1. tetragonal Ga$_{2}$SbS$_{4}$ [#87]: MACE-MPA-0 (machine-learned potential) G$_{Hill}$ 14.70 GPa, aggregate Young's modulus Y (VRH) 33.14 GPa, elastic constant C$_{11}$ 39.39 GPa, elastic constant C$_{12}$ -9.02 GPa, elastic constant C$_{13}$ 2.75 GPa, elastic constant C$_{33}$ 74.51 GPa
2. monoclinic LuO$_{2}$ [#12]: r²SCAN G$_{Hill}$ 78.06 GPa, aggregate Young's modulus Y (VRH) 203.7 GPa, ν$_{H}$ 0.305, aggregate compressional wave velocity V$_{P}$ 5.421 km s⁻¹, polycrystalline shear wave velocity 2.872 km s⁻¹, elastic-constant Debye temperature T$_{D}$ 416.2 K
3. tetragonal La$_{2}$Mg$_{5}$Ca [#139]: PET-OMAD-S (machine-learned potential) G$_{Hill}$ 15.53 GPa, aggregate Young's modulus Y (VRH) 40.13 GPa, elastic constant C$_{11}$ 51.53 GPa, elastic constant C$_{12}$ 14.23 GPa, elastic constant C$_{13}$ 29.19 GPa, elastic constant C$_{33}$ 41.32 GPa
4. tetragonal PtTl$_{2}$Cl$_{4}$Br$_{2}$ [#139]: PET-MAD-S 1.6 (machine-learned potential) G$_{Hill}$ 7.85 GPa, aggregate Young's modulus Y (VRH) 20.42 GPa, elastic constant C$_{11}$ 27.57 GPa, elastic constant C$_{12}$ 7.68 GPa, elastic constant C$_{13}$ 14.41 GPa, elastic constant C$_{33}$ 26.41 GPa
5. Mg12Zn2AlGa [P4/mmm]: PET-OMat-S (machine-learned potential) G$_{Hill}$ 17.40 GPa, aggregate Young's modulus Y (VRH) 45.49 GPa, highest Gamma-point phonon wavenumber of the calculated cell 292.7 cm^-1, alloy formation enthalpy from the Cmmm parent compounds Mg$_{6}$ZnAl and Mg$_{6}$ZnGa 0.526 meV atom⁻¹, ν$_{H}$ 0.307, aggregate compressional wave velocity V$_{P}$ 4.877 km s⁻¹
6. Ti3MoAl2 [P-3m1]: MACE-MPA-0 (machine-learned potential) G$_{Hill}$ 63.35 GPa, aggregate Young's modulus Y (VRH) 165.9 GPa, elastic constant C$_{11}$ 242.9 GPa, elastic constant C$_{12}$ 120.3 GPa, elastic constant C$_{13}$ 77.17 GPa, elastic constant C$_{33}$ 267.8 GPa
7. rhombohedral Al$_{9}$Pd$_{5}$Ag [#146]: PET-MAD-S 1.6 (machine-learned potential) G$_{Hill}$ 68.57 GPa, aggregate Young's modulus Y (VRH) 173.3 GPa, highest Gamma-point phonon wavenumber of the calculated cell 367.5 cm^-1, alloy formation enthalpy from the P-3m1 parent compounds Ag$_{2}$Al$_{3}$ and Pd$_{2}$Al$_{3}$ -17.06 meV atom⁻¹, ν$_{H}$ 0.264, aggregate compressional wave velocity V$_{P}$ 5.949 km s⁻¹
8. SrMg2Ag2Sn2 [R-3m]: MACE-MPA-0 (machine-learned potential) G$_{Hill}$ 17.71 GPa, aggregate Young's modulus Y (VRH) 45.95 GPa, elastic constant C$_{11}$ 77.45 GPa, elastic constant C$_{12}$ 27.83 GPa, elastic constant C$_{13}$ 17.79 GPa, elastic constant C$_{33}$ 62.62 GPa
9. orthorhombic CuBSSe [#24]: PET-OMat-S (machine-learned potential) G$_{Hill}$ 54.73 GPa, aggregate Young's modulus Y (VRH) 138.6 GPa, ν$_{H}$ 0.266, aggregate compressional wave velocity V$_{P}$ 5.903 km s⁻¹, polycrystalline shear wave velocity 3.332 km s⁻¹, elastic-constant Debye temperature T$_{D}$ 441.5 K
10. monoclinic Ni$_{2}$Ge$_{3}$O$_{8}$ [#12]: rigid-ion Morse (force field) G$_{Hill}$ 66.63 GPa, aggregate Young's modulus Y (VRH) 176.5 GPa, ν$_{H}$ 0.324, aggregate compressional wave velocity V$_{P}$ 6.721 km s⁻¹, polycrystalline shear wave velocity 3.427 km s⁻¹, elastic-constant Debye temperature T$_{D}$ 523.2 K
11. rock-salt SrS: rev-vdW-DF2 G$_{Hill}$ 35.25 GPa, aggregate Young's modulus Y (VRH) 86.14 GPa, elastic constant C$_{11}$ 120.5 GPa, elastic constant C$_{12}$ 17.15 GPa, elastic constant C$_{44}$ 27.16 GPa, ν$_{H}$ 0.222
12. monoclinic Ni$_{5}$Co$_{2}$Fe$_{5}$ [#12]: MACE-MPA-0 (machine-learned potential) G$_{Hill}$ 77.59 GPa, aggregate Young's modulus Y (VRH) 202.7 GPa, highest Gamma-point phonon wavenumber of the calculated cell 247.9 cm^-1, ν$_{H}$ 0.306, aggregate compressional wave velocity V$_{P}$ 5.760 km s⁻¹, polycrystalline shear wave velocity 3.046 km s⁻¹
13. monoclinic Cu$_{10}$Ni$_{3}$Co [#5]: EAM (force field) G$_{Hill}$ 61.19 GPa, aggregate Young's modulus Y (VRH) 158.7 GPa, highest Gamma-point phonon wavenumber of the calculated cell 293.4 cm^-1, alloy formation enthalpy from the Immm parent compounds Co$_{2}$Cu$_{5}$ and Ni$_{2}$Cu$_{5}$ 0.076 meV atom⁻¹, ν$_{H}$ 0.296, aggregate compressional wave velocity V$_{P}$ 4.872 km s⁻¹
14. monoclinic PtCaGe [#14]: PET-OMAD-S (machine-learned potential) G$_{Hill}$ 30.84 GPa, aggregate Young's modulus Y (VRH) 79.98 GPa, ν$_{H}$ 0.296, aggregate compressional wave velocity V$_{P}$ 3.542 km s⁻¹, polycrystalline shear wave velocity 1.905 km s⁻¹, elastic-constant Debye temperature T$_{D}$ 233.1 K
15. Ba₃STeSe [P2/m]: r²SCAN G$_{Hill}$ 21.62 GPa, aggregate Young's modulus Y (VRH) 54.32 GPa, ν$_{H}$ 0.256, aggregate compressional wave velocity V$_{P}$ 3.722 km s⁻¹, polycrystalline shear wave velocity 2.131 km s⁻¹, elastic-constant Debye temperature T$_{D}$ 210.0 K
16. MnCu4S5 [I-4]: MACE-MPA-0 (machine-learned potential) G$_{Hill}$ 20.55 GPa, aggregate Young's modulus Y (VRH) 56.20 GPa, elastic constant C$_{11}$ 92.02 GPa, elastic constant C$_{12}$ 56.47 GPa, elastic constant C$_{13}$ 63.74 GPa, elastic constant C$_{33}$ 84.21 GPa
17. Cs4ZnCdSb2H2 [Pm]: PET-OMat-S (machine-learned potential) G$_{Hill}$ 6.07 GPa, aggregate Young's modulus Y (VRH) 15.57 GPa, highest Gamma-point phonon wavenumber of the calculated cell 1206 cm^-1, alloy formation enthalpy from the P21/m parent compounds Cs$_{2}$CdSbH and Cs$_{2}$ZnSbH 4.233 meV atom⁻¹, ν$_{H}$ 0.282, aggregate compressional wave velocity V$_{P}$ 2.215 km s⁻¹
18. monoclinic ZnRuO$_{4}$ [#13]: SevenNet-0 (machine-learned potential) G$_{Hill}$ 39.37 GPa, aggregate Young's modulus Y (VRH) 106.5 GPa, ν$_{H}$ 0.352, aggregate compressional wave velocity V$_{P}$ 5.457 km s⁻¹, polycrystalline shear wave velocity 2.607 km s⁻¹, elastic-constant Debye temperature T$_{D}$ 392.4 K
19. triclinic IrScLu$_{5}$O$_{12}$ [#1]: PBEsol G$_{Hill}$ 71.77 GPa, aggregate Young's modulus Y (VRH) 187.4 GPa, highest Gamma-point phonon wavenumber of the calculated cell 708.2 cm^-1, maximum spin magnetic moment on a single atom 1.260 μ_B, alloy formation enthalpy from the R-3 parent compounds Sc$_{6}$IrO$_{12}$ and Lu$_{6}$IrO$_{12}$ 2.239 meV atom⁻¹, ν$_{H}$ 0.306
20. V6CrOs5 [Immm]: PET-OMat-S (machine-learned potential) G$_{Hill}$ 120.4 GPa, aggregate Young's modulus Y (VRH) 314.5 GPa, highest Gamma-point phonon wavenumber of the calculated cell 304.1 cm^-1, ν$_{H}$ 0.306, aggregate compressional wave velocity V$_{P}$ 5.678 km s⁻¹, polycrystalline shear wave velocity 3.002 km s⁻¹
21. tetragonal Ga$_{2}$AgLa$_{2}$ [#127]: PET-OMAD-S (machine-learned potential) G$_{Hill}$ 25.73 GPa, aggregate Young's modulus Y (VRH) 68.11 GPa, elastic constant C$_{11}$ 79.74 GPa, elastic constant C$_{12}$ 58.04 GPa, elastic constant C$_{13}$ 47.72 GPa, elastic constant C$_{33}$ 116.4 GPa
22. monoclinic Cs$_{3}$HoY$_{2}$Se$_{6}$ [#12]: PET-OMat-S+D3(BJ) (machine-learned potential) G$_{Hill}$ 23.05 GPa, aggregate Young's modulus Y (VRH) 57.50 GPa, highest Gamma-point phonon wavenumber of the calculated cell 195.4 cm^-1, alloy formation enthalpy from the R-3m parent compounds HoCsSe$_{2}$ and YCsSe$_{2}$ -0.011 meV atom⁻¹, ν$_{H}$ 0.247, aggregate compressional wave velocity V$_{P}$ 3.592 km s⁻¹
23. cubic Sn$_{6}$SiO$_{8}$ [#216]: PBEsol G$_{Hill}$ 21.27 GPa, aggregate Young's modulus Y (VRH) 54.69 GPa, elastic constant C$_{11}$ 61.56 GPa, elastic constant C$_{12}$ 32.92 GPa
24. monoclinic Zn$_{2}$HgCdTe$_{4}$ [#6]: PET-MAD-S 1.6 (machine-learned potential) G$_{Hill}$ 15.89 GPa, aggregate Young's modulus Y (VRH) 42.35 GPa, ν$_{H}$ 0.332, aggregate compressional wave velocity V$_{P}$ 3.189 km s⁻¹, polycrystalline shear wave velocity 1.598 km s⁻¹, elastic-constant Debye temperature T$_{D}$ 168.4 K
25. Hf2Pt2AlBi [I-42d]: PET-MAD-S 1.6 (machine-learned potential) G$_{Hill}$ 48.15 GPa, aggregate Young's modulus Y (VRH) 128.6 GPa, elastic constant C$_{11}$ 187.9 GPa, elastic constant C$_{12}$ 102.7 GPa, elastic constant C$_{13}$ 98.64 GPa, elastic constant C$_{33}$ 194.8 GPa
26. tetragonal Ir$_{5}$NbTa$_{4}$ [#123]: PET-OMat-S (machine-learned potential) G$_{Hill}$ 97.30 GPa, aggregate Young's modulus Y (VRH) 259.2 GPa, elastic constant C$_{11}$ 402.9 GPa, elastic constant C$_{12}$ 158.8 GPa, elastic constant C$_{13}$ 190.1 GPa, elastic constant C$_{33}$ 432.7 GPa
27. monoclinic BaHBrCl [#6]: PBEsol G$_{Hill}$ 10.03 GPa, aggregate Young's modulus Y (VRH) 27.13 GPa, highest Gamma-point phonon wavenumber of the calculated cell 4115 cm^-1, alloy formation enthalpy from the P2/m parent compounds BaHBr$_{2}$ and BaHCl$_{2}$ 12.05 meV atom⁻¹, ν$_{H}$ 0.352, aggregate compressional wave velocity V$_{P}$ 3.283 km s⁻¹
28. trigonal Zn$_{2}$Mg$_{4}$Ba$_{3}$Sb$_{6}$ [#157]: PET-OMat-S (machine-learned potential) G$_{Hill}$ 21.14 GPa, aggregate Young's modulus Y (VRH) 53.06 GPa, highest Gamma-point phonon wavenumber of the calculated cell 238.7 cm^-1, alloy formation enthalpy from the P-3m1 parent compounds BaZn$_{2}$Sb$_{2}$ and BaMg$_{2}$Sb$_{2}$ 4.996 meV atom⁻¹, ν$_{H}$ 0.255, aggregate compressional wave velocity V$_{P}$ 3.688 km s⁻¹
29. Hf5VAg4 [Cmmm]: MACE-MPA-0 (machine-learned potential) G$_{Hill}$ 35.72 GPa, aggregate Young's modulus Y (VRH) 96.55 GPa, highest Gamma-point phonon wavenumber of the calculated cell 146.1 cm^-1, ν$_{H}$ 0.351, aggregate compressional wave velocity V$_{P}$ 3.627 km s⁻¹, polycrystalline shear wave velocity 1.736 km s⁻¹
30. monoclinic ZnCdMg$_{2}$O$_{4}$ [#8]: MACE-MPA-0 (machine-learned potential) G$_{Hill}$ 32.84 GPa, aggregate Young's modulus Y (VRH) 89.01 GPa, ν$_{H}$ 0.355, aggregate compressional wave velocity V$_{P}$ 5.685 km s⁻¹, polycrystalline shear wave velocity 2.695 km s⁻¹, elastic-constant Debye temperature T$_{D}$ 380.7 K
31. triclinic V$_{4}$O$_{2}$H$_{7}$F [#1]: PET-OMat-S (machine-learned potential) G$_{Hill}$ 29.43 GPa, aggregate Young's modulus Y (VRH) 76.18 GPa, highest Gamma-point phonon wavenumber of the calculated cell 1719 cm^-1, ν$_{H}$ 0.294, aggregate compressional wave velocity V$_{P}$ 5.870 km s⁻¹, polycrystalline shear wave velocity 3.169 km s⁻¹
32. triclinic Hg$_{4}$Mg$_{2}$S$_{2}$Te$_{3}$Se [#1]: PET-OMat-S+D3(BJ) (machine-learned potential) G$_{Hill}$ 13.18 GPa, aggregate Young's modulus Y (VRH) 35.97 GPa, highest Gamma-point phonon wavenumber of the calculated cell 352.2 cm^-1, alloy formation enthalpy from the Cm parent compounds MgHg$_{2}$STe$_{2}$ and MgHg$_{2}$SSe$_{2}$ -4.280 meV atom⁻¹, ν$_{H}$ 0.364, aggregate compressional wave velocity V$_{P}$ 3.104 km s⁻¹